Calculated properties

Compound  Symmetry  System  Method  Remark  Net magnetic moment [μB per atom]
Fe$_{6}$Co  No. 139  -  PBEsol+SOC  -  2.22
CdCl2-type cobalt chloride  -  2D sheet, 1L  r2SCAN+rVV10  -  1.00
Fe$_{2}$Co$_{3}$Ga  No. 164  -  LDA  -  1.58
(11$\bar{2}$0)-oriented NiPtO$_{3}$ surface  No. 148  film thickness 10.3 Å  PBEsol  not the ground state  0.30
V$_{2}$OF$_{4}$  No. 15  -  HSE06  -  0.57
Mn$_{2}$Fe$_{4}$MgZnN$_{2}$  No. 139  -  r2SCAN+rVV10  -  1.63
Co3NiCu10  C2  -  HSE06  -  0.42
PtV$_{2}$Se$_{6}$  No. 12  2D sheet, layer count 2  r2SCAN+D3(BJ)  -  0.24
(100)-oriented Y$_{2}$Cr$_{2}$CSi$_{2}$ surface  No. 12  film thickness 8.5 Å  optPBE-vdW  -  0.56
AuCrTe$_{2}$  No. 166  -  HSE06  -  0.75
NbFeNi$_{2}$  No. 139  -  r²SCAN  -  0.53
SrAuBi$_{2}$  -  (100) slab, approximately 7 Å thick, indexed in the ordered unit cell, with Eu on the outermost Sr sites  HSE06  -  1.22
Cu2FeSnS4  I-42m  (100) surface, 8.1 Å film  PBEsol+SOC  not the ground state  0.49
(110)-oriented HfRhCoGa surface  No. 216  film thickness 4.3 Å  PBEsol  -  0.00
(110)-oriented VCrFe$_{2}$ surface  No. 216  film thickness 6.0 Å  PBEsol  doubtful  0.65
(110)-oriented Pd$_{3}$NiCu$_{2}$ surface  No. 123  film thickness 4.1 Å  HSE06  -  0.28
VPtS$_{4}$  No. 12  -  v2-sregTM  -  0.17
(001)-oriented gadolinium disulfide surface  No. 14  film thickness 11.6 Å  r²SCAN  -  2.33
Fe2NiB  Pnma  -  TASK  -  1.30
HfVS2Se2  Pm  -  vdW-DF2  -  0.18
PdNi$_{2}$Zn$_{3}$  -  (110) slab, ≈8 Å thick, Ni → Mn substitution at the outermost Ni sites  r²SCAN  -  0.70
(001)-oriented HfFeGe surface  No. 139  film thickness 13.1 Å  r²SCAN  -  0.83
(010)-oriented Ag$_{2}$NiGaF$_{8}$ surface  No. 65  film thickness 3.7 Å  HSE06  -  0.08
AuCoF$_{6}$  No. 2  -  PBEsol  -  0.50
(010)-oriented TiVO$_{4}$ surface  No. 11  film thickness 9.2 Å  LDA+U  -  0.17
Co$_{8}$Si  No. 139  -  optPBE-vdW  -  1.23
TiMnO$_{4}$  No. 13  -  r²SCAN  not the ground state  0.50
(110)-oriented Sc$_{4}$FeAl$_{3}$ surface  No. 123  film thickness 9.1 Å  HSE06  -  0.18
RuCoNi$_{3}$Ag$_{3}$  No. 1  -  PBEsol  -  0.46
(10$\bar{1}$1)-oriented hexagonal gadolinium oxysulfide surface  -  film thickness 11.8 Å  PBEsol  -  2.80
GdNiAl  No. 189  -  r²SCAN  -  2.47
(311)-oriented L12 Ni$_{3}$Fe surface  -  film thickness 4.2 Å  optPBE-vdW  -  1.23